When the reaction O-H* + MoCl5 → O-MoCl4* + HCl at a full inhibitor layer of bis(dimethylamino)dimethylsilane (bound by SiMe2(NMe2)2 + H* → SiC4H12N* + C2H7N; 2.0 per nm²) on (0001) surface of β-Si₃N₄ with 6.0 OH and 6.0 NH groups per square nanometre (1.50 nm² cell) is calculated with r2SCAN+rVV10 (remark: the slab has a lower form), the Bader net atomic charge of the reacting O at the saddle point is -1.38 e, the Bader net atomic charge of the reacting H at the saddle point is 0.44 e, the Bader net atomic charge of the reacting Mo at the saddle point is 2.08 e and the Bader net atomic charge of the reacting Cl at the saddle point is -0.40 e. We ran optB88-vdW//r2SCAN+rVV10 on the reaction MoO2Cl2 → MoO2Cl* + Cl* at a full inhibitor layer of CF3C2H4SH (bound by CF3C2H4SH → C3H4SF3* + ½ H2; 5.9 per nm²), less one molecule per cell, on bare Mo(110) surface (1.54 nm² cell) (remark: not checked against measurements; the reference layer relaxed to a lower form) and found that its adsorbed-product state energy with respect to the isolated reactants is -2.41 eV. When the reaction Si(NCO)4 → SiC4N4O4(CH3)* (in which the surface's Si-C bond parts, with what it took from the surface in brackets) on methylated amorphous SiO2 (a model of SiOCH), with 2.8 Si-CH3 and 1.4 OH per nm² (1.45 nm² cell, gas at 10 Pa) is calculated with transition-state theory on HSE06-D3(BJ)//r2SCAN+rVV10 (remark: r2SCAN+rVV10 missed its lab check on sticking probabilities; one patch of a glass that a learned potential made; the slab may have a lower form; with estimated vibrations), the log10 of the forward rate constant from the adsorbed state (s⁻¹) at 250 °C is -13.9. We ran optB88-vdW//r2SCAN+rVV10 on the reaction RuO4 → RuO4* (between the inhibitors) at a full inhibitor layer of butanoic acid (bound by nPrCOOH → C4H7O2* + ½ H2; 6.3 per nm²) on bare Ru(0001) (1.57 nm² cell) (remark: not checked against measurements; the adsorbed precursor is ionized, so this holds only at about one per cell; the inhibitors move aside, over an unknown barrier; the top may be a constrained point on the way into the layer) and found that its E_TS − E_IS, with the adsorbed state as initial state (IS) is 2.58 eV.